Computed values

BiRbS2 (R-3m) by PBEsol, with HSE06's band energies -> hole mobility perpendicular to the c axis in a tetragonal, trigonal or hexagonal crystal 6 cm²/Vs, ρ_acoustic/ρ_total for holes, to the nearest 5% 0.0 %